Computed values

We ran SCAN on Ti2PbBaO6 in Amm2 (+0.8% uniaxial strain along [010]) and found that its energy relative to the unstrained cell is 0.343 meV/atom and its uniaxial stress, positive in tension is 1.713 GPa.
We ran rev-vdW-DF2 on ordered Hf0.5Zr0.5S1.25Se0.75 in Pm (+4.5% shear strain between [100] and [010]) and found that its energy relative to the unstrained cell is 7.566 meV/atom and its shear stress is 2.308 GPa.
When Al10NiCo3Ti2 in Amm2 (+1.6% uniaxial strain along [010], other dimensions held) is calculated with EAM (force field) (remark: doubtful: it relaxed to a cell whose proportions differ from the given one's by over 8%), the energy relative to the unstrained cell is 1.678 meV/atom and the uniaxial stress, positive in tension is 2.138 GPa.
When Co7Mo2Nb4 in R3m (+3.6% biaxial strain in the (0001) plane, other dimensions held) is calculated with PBEsol (remark: doubtful), the energy relative to the unstrained cell is 53.05 meV/atom.
We ran r2SCAN+D3(BJ) on Pt2TiSe3Te3 in P31m (-1.2% biaxial strain in the (0001) plane) and found that its energy relative to the unstrained cell is 2.063 meV/atom and its mean in-plane stress, positive in tension is -1.140 GPa.
We ran PBEsol on Ni4TiZrHfAs3P in Pm (+1% biaxial strain in the (001) plane) and found that its energy relative to the unstrained cell is 2.226 meV/atom and its mean in-plane stress, positive in tension is 2.598 GPa.
We ran PET-OMat-S (machine-learned potential) on tetragonal caesium superoxide (+2.4% biaxial strain in the (001) plane, other dimensions held) and found that its energy relative to the unstrained cell is 4.158 meV/atom and its mean in-plane stress, positive in tension is 0.992 GPa.
When cubic caesium manganese chloride (-3% biaxial strain in the (001) plane) is calculated with PET-OMat-S (machine-learned potential), the energy relative to the unstrained cell is 9.573 meV/atom and the mean in-plane stress, positive in tension is -1.978 GPa.